## Eu1 Mn1 O1 Se1 [Cmc2_1]
r2SCAN results
magnetic moment per atom: 0.00 μ_B/atom

## lithium thallium chromium chloride LiTl3Cr2Cl9 [P-3m1]
r2SCAN+U results
magnetic moment per atom: 0.47 μ_B/atom

## Cs2USbS6 [R-3m]
r2SCAN+rVV10 results
magnetic moment per atom: 0.00 μ_B/atom

## Li2TlPdBr6 [P-1]
r2SCAN+rVV10 results
magnetic moment per atom: 0.00 μ_B/atom

## Nb-Mn-Ru compound Nb2MnRu3 [P6_3/mmc]
r2SCAN results
magnetic moment per atom: 0.00 μ_B/atom

## thallium manganese neptunium telluride Tl3MnNp2Te6 [C2/m]
r2SCAN+rVV10 results
magnetic moment per atom: 1.01 μ_B/atom

## zirconium nickel germanide Zr3Ni4Ge2 [P-62m]
r2SCAN results
magnetic moment per atom: 0.00 μ_B/atom

## Ta-V-W compound TaV14W [Cmmm]
r2SCAN results
magnetic moment per atom: 0.00 μ_B/atom

## potassium cadmium plutonium sulfide K2CdPuS4 [P2/m]
r2SCAN+rVV10 results
magnetic moment per atom: 0.50 μ_B/atom

## rubidium gallium vanadium fluoride RbGaVF6 [P312]
r2SCAN+U results
magnetic moment per atom: 0.00 μ_B/atom

## yttrium manganese iron silicide YMnFeSi2 [I-4m2]
r2SCAN results
magnetic moment per atom: 0.00 μ_B/atom

## F8 P1 Rb2 [C2/m]
r2SCAN results
magnetic moment per atom: 0.09 μ_B/atom

## Zr-Nb-V compound Zr3NbV8 [R3m]
r2SCAN results
magnetic moment per atom: 0.25 μ_B/atom

## thallium silver chromium fluoride TlAg2CrF8 [P2/m]
r2SCAN+U results
magnetic moment per atom: 0.00 μ_B/atom

## C6H6MnO6S [Pnma]
r2SCAN+rVV10 results
magnetic moment per atom: 0.00 μ_B/atom

## Sc-Hf-Co-Ru compound ScHfCoRu [P4mm]
r2SCAN results
magnetic moment per atom: 0.00 μ_B/atom

## Hf-Nb-Mn compound Hf2NbMn3 [Amm2]
r2SCAN results
magnetic moment per atom: 0.00 μ_B/atom

## barium cobalt oxide Ba3Co2O8 [R-3m]
r2SCAN+U results
magnetic moment per atom: 0.00 μ_B/atom

## Hf-Fe-In compound HfFe4In [F-43m]
r2SCAN results
magnetic moment per atom: 1.46 μ_B/atom

## Sr-Al compound SrAl [Pmmn]
r2SCAN results
magnetic moment per atom: 0.06 μ_B/atom

## La-Y-Co compound La7YCo3 [P3m1]
r2SCAN results
magnetic moment per atom: 0.04 μ_B/atom

## EuMgCd [P-62m]
r2SCAN results
magnetic moment per atom: 2.60 μ_B/atom

## vanadium rhodium germanide V5Rh6Ge [Immm]
r2SCAN results
magnetic moment per atom: 0.00 μ_B/atom

## potassium neptunium chloride K3NpCl7 [Cm]
r2SCAN+U results
magnetic moment per atom: 0.27 μ_B/atom

## Fr2TlFeO4 [I-4]
r2SCAN+U results
magnetic moment per atom: 0.00 μ_B/atom

## Mg-Co-In compound MgCoIn4 [Pmma]
r2SCAN results
magnetic moment per atom: 0.00 μ_B/atom

## F5 K3 Np1 O2 [I4_1/a]
r2SCAN results
magnetic moment per atom: 0.09 μ_B/atom

## rubidium zinc iron bromide RbZnFe2Br8 [C2/m]
r2SCAN+U+rVV10 results
magnetic moment per atom: 0.75 μ_B/atom

## Ba2TiMoO6 [I4/mmm]
r2SCAN+U results
magnetic moment per atom: 0.00 μ_B/atom

## calcium manganese oxide Ca2MnO3 [Immm]
r2SCAN+U results
magnetic moment per atom: 0.00 μ_B/atom

## Ti3FeIr2GaAl2 [Amm2]
r2SCAN results
magnetic moment per atom: 0.21 μ_B/atom

## Ca3 Fe2 O14 Si4 [C2/c]
r2SCAN+U results
magnetic moment per atom: 0.00 μ_B/atom